trigonal PtNbS4 (space group P-3m1, no. 164), sulfur-site antimony (next to 3 Nb), substitution level 1/16 by optB88-vdW (remark: doubtful: it includes the strain energy of another functional's geometry) -> ΔE_sub 2.1 eV
alpha-germanium telluride (space group R3m, no. 160), germanium-site vanadium, substitution level 1/16 by MACE-MPA-0 (machine-learned potential) -> ΔE_sub 0.5 eV
tetragonal AlInZnTe4 (space group I-4, no. 82), indium-site lead, substitution level 1/8 by PBEsol -> ΔE_sub 1.0 eV
tetragonal ZnAu2At4 (space group P-42m, no. 111), zinc-site indium, substitution level 1/4 by PBEsol -> ΔE_sub 0.6 eV
trigonal Ga4In2As3Sb3 (space group P31m, no. 157), indium-site lead, substitution level 1/6 by r2SCAN (remark: doubtful) -> ΔE_sub 1.1 eV
trigonal Ru6NbTa2Ti3 (space group P-3m1, no. 164), tantalum-site tungsten, substitution level 1/8 by LDA (remark: doubtful: it includes the strain energy of another functional's geometry) -> ΔE_sub 1.4 eV
tetragonal Ag4La3Ba (space group P4/mmm, no. 123), silver-site indium, substitution level 1/16 by PET-OMat-S (machine-learned potential) -> ΔE_sub -0.6 eV
rhombohedral Ga4Ir2Sc (space group R-3m, no. 166), gallium-site zinc (10-fold site), substitution level 1/16 by mBEEF (remark: doubtful: it includes the strain energy of another functional's geometry) -> ΔE_sub 0.6 eV
AlB2-type magnesium diboride, magnesium-site zinc, substitution level 1/24 by r2SCAN -> ΔE_sub 1.3 eV
rhombohedral Al2In3PSb4 (space group R3m, no. 160), antimony-site arsenic (site 2 of 4), substitution level 1/16 by r2SCAN -> ΔE_sub -0.4 eV
cubic ZnFe4Ta (space group F-43m, no. 216), tantalum-site molybdenum, substitution level 1/4 by r2SCAN (remark: doubtful) -> ΔE_sub 0.9 eV
tetragonal AlZnPd14 (space group P4/mmm, no. 123), palladium-site nickel (site 1 of 5), substitution level 1/28 by SevenNet-l3i5 (machine-learned potential) -> ΔE_sub 0.5 eV
high-pressure clinoenstatite (magnesium metasilicate) (space group C2/c, no. 15), silicon-site carbon, substitution level 1/8 by r²SCAN+rVV10 (remark: doubtful: it includes the strain energy of another functional's geometry) -> ΔE_sub 6.4 eV
CrB-type nickel monoboride, nickel-site arsenic, substitution level 1/12 by HSE06 -> ΔE_sub 5.2 eV
FeCo2NiB4 (space group Pm), Ru substituting for Fe, 1 in 4 by SevenNet-l3i5 (machine-learned potential) -> ΔE_sub 0.7 eV
hexagonal SnPt2Sc (space group P63/mmc, no. 194), tin-site gallium, substitution level 1/8 by r²SCAN+SOC -> ΔE_sub -0.3 eV
ilmenite-type LiNbO3 (space group R-3), Bi substituting for Nb, 1 in 8 by LDA (remark: doubtful: it includes the strain energy of another functional's geometry) -> ΔE_sub 8.2 eV
Heusler GaMnCo2, cobalt-site iron, substitution level 1/16 by SevenNet-l3i5 (machine-learned potential) -> ΔE_sub 0.5 eV
monoclinic InBiSb2Te6 (space group Cm, no. 8), tellurium-site iodine (site 3 of 6), substitution level 1/18 by SevenNet-l3i5+D3(BJ) (machine-learned potential) -> ΔE_sub -0.5 eV
AgCu2Al4 (space group R-3m), Hg substituting for Al (next to 12 Al), 1 in 16 by mBEEF (remark: doubtful: it includes the strain energy of another functional's geometry) -> ΔE_sub 0.4 eV
trigonal SnWS4 (space group P-3m1, no. 164), sulfur-site chlorine (site 3 of 4), substitution level 1/24 by r²SCAN+D3(BJ) -> ΔE_sub 1.2 eV
HfTi3C2Se2 (space group P3m1), N substituting for C (next to 3 Hf and 3 Ti), 1 in 8 by TM (remark: doubtful: it includes the strain energy of another functional's geometry) -> ΔE_sub -1.2 eV
V6AlSn (space group Pm-3), Cd substituting for Al, 1 in 4 by PBEsol -> ΔE_sub 1.6 eV
tetragonal RuYSi (space group P4/nmm, no. 129), ruthenium-site palladium, substitution level 1/8 by r²SCAN+SOC -> ΔE_sub -0.2 eV